DFT results

According to LAK on r2SCAN geometries, ZnO (P63mc) with Mn on 2.78% of the Zn sites (1.2×10²¹ cm⁻³) (periodic array of neutral dopants, at the undoped r2SCAN lattice, no spin-orbit coupling) (remark: not checked against measurements) has a percentage contribution of manganese to the conduction band minimum (CBM) of 1.3 % and an exchange splitting of the conduction band minimum (minority minus majority spin) of 0.034 eV. At the TASK on r2SCAN geometries level, β-Ga2O3 (C2/m) with 8.33% Mn occupancy of the Ga sublattice (N_Mn = 3.2×10²¹ cm⁻³) (periodic supercell, dopant charge state q = 0, site next to 6 O, undoped r2SCAN cell parameters, site point group m, SOC not included) (remark: not checked against measurements; another form is close in energy, and other methods may prefer it) shows a percentage contribution of manganese to the conduction band minimum (CBM) of 1.3 % and an exchange splitting of the conduction band minimum (minority minus majority spin) of 0.059 eV.